Simulation summary

[r2SCAN+rVV10] Hf₃Ge₂ (111)/aluminum nitride (10-10): shortest film–substrate distance = 2.16 Å, interface dipole = 0.628 eV
[r2SCAN+rVV10] MgAu (100)/magnesium oxide (100): shortest film–substrate distance = 2.59 Å, interface dipole = 1.13 eV
[r2SCAN+rVV10] titanium nitride (100)/aluminum niobate (001): shortest film–substrate distance = 2.06 Å, interface dipole = -0.808 eV
[r2SCAN+rVV10] titanium aluminum carbide 312 (0001)/zinc germanium nitride (120), lattice match 2: shortest film–substrate distance = 1.95 Å, interface dipole = 0.600 eV